Task: estimate the PBEsol result for the band of the Sb-H stretch of SbH2 bonded to Si (2 modes per cell) at the reacting site after the step SbH3(g) → SbH2* + H* (at two bonded surface atoms (bare Si and bare Si)) on Si(110) surface with all other sites capped by H (slab model with a cell area of 1.3 nm²) (remark: not checked against measurements; the product may have lower forms).
Answer: I<sub>IR</sub> per cell (E ⊥ surface) 26 km/mol

Q: What does PBEsol give for the band of the bend of CH bonded to two C (mixed with the C-C stretch of CH bonded to two C; the highest in wavenumber of 6 such; one mode per cell) at the reacting site after the step O-H* + SiPh(OMe)3 → O-SiPh(OMe)2* + MeOH on amorphous SiO2 with 4.1 OH per nm² (1.5 nm² cell) (remark: not checked against measurements; one small patch, and a learned potential made the glass; the product may have lower forms)?
A: The I<sub>IR</sub> per cell (E ⊥ surface) is 0.2 km/mol.

Q: What does PBEsol give for the band of the antisymmetric N-H stretch of weakly hydrogen-bonded NH2 bonded to Si (4 modes per cell) at the reacting site before the step N-MoF5* + N2H4 → N-MoF4(NHNH2)* + HF (earlier: MoF6 binds at N-H and loses F as HF; one surface proton had also moved) on β-Si<sub>3</sub>N<sub>4</sub>(0001) functionalized with NH<sub>2</sub> at 6.0/nm² and NH at 6.0/nm² (slab model with a cell area of 1.5 nm²) (remark: not checked against measurements; rough, from few k-points)?
A: The in-plane IR intensity per cell (x + y) is 420 km/mol.

Q: What does PBEsol give for the band of the O-H stretch of OH bonded to two Al (the higher in wavenumber of 2 such; 2 modes per cell) at the reacting site before the step O-H* + Hf(OMe)4 → O-Hf(OMe)3* + MeOH on hydroxylated α-Al<sub>2</sub>O<sub>3</sub>(0001) slab bearing 15.3 bridging OH per square nanometer of surface (slab model with a cell area of 1.4 nm²) (remark: not checked against measurements; rough, from few k-points)?
A: The in-plane IR intensity per cell (x + y) is 9.2 km/mol.

Task: estimate the rev-vdW-DF2 result for the band of the bend of OH bonded to Hf and Zn (the higher in wavenumber of 2 such; one mode per cell) at the reacting site after the step O-H* + ZnEt2 → O-ZnEt* + C2H6 on hydroxylated monoclinic HfO<sub>2</sub>(-111) with terminal and bridging OH densities of 2.3 and 2.3 nm⁻² respectively (slab model with a cell area of 1.3 nm²) (remark: not checked against measurements; the product may have lower forms).
Answer: I<sub>IR</sub> per cell (E ⊥ surface) 40 km/mol

Q: What does PBEsol give for the band of the rock of CH3 bonded to C (mixed with the rock of CH2 bonded to C and N; the 3rd highest in wavenumber of 4 such; one mode per cell) at the reacting site after the step Ge-H* + Hf(NEtMe)4 → Ge-Hf(NEtMe)3* + HNEtMe on H-passivated Ge(100)-2×1 surface made up of H–Ge–Ge–H dimers (slab model with a cell area of 1.3 nm²) (remark: not checked against measurements; the product may have lower forms)?
A: The I<sub>IR</sub> per cell (E ⊥ surface) is 0.1 km/mol.